DFT results

8H-ZnS (space group P63mc), interstitial S by DFT-HSE06 => charge-state transition level (1+/0) referenced to the VBM 0.56 eV, donor ionization energy (1+/0) 2.82 eV, charge-state transition level (0/2-) referenced to the VBM 3.15 eV, charge-state transition level (0/2-) under the CBM 0.24 eV
Cu2Sb-type MnAlGe (space group P4/nmm), Ga at infinite dilution by DFT-r2SCAN (remark: it replaces Al) => enthalpy of solution at saturation 0.02 eV, ΔV 0.7 Å³ per solute atom
Na2GeTeO6 (space group P-31c), (0001) face, Na termination above 3 O by DFT-r2SCAN => surface energy γ 0.4 J/m²
pyrite-type SnO2, (100) face, O termination above Sn by DFT-r2SCAN => change in distance of the outermost O atoms from the slab midplane on relaxation 0.04 Å